{"compound": "palladium interfacial diffusion at the coincidence-lattice interface of Cu(111) against Si3N4(0001) in its β phase", "system": "matched at 9:1 surface cells, rotated by 0°, Si3N4 strained by -0.3% and -0.3%", "method": "PBEsol", "remark": "the same calculation in r2SCAN missed its lab check; an idealized interface; may depend on the cell's width", "activation energy difference relative to bulk diffusion, along the easiest direction [eV]": -0.23, "activation enthalpy of s·δ·D_gb relative to volume diffusion, lowest-energy direction [eV]": -0.36}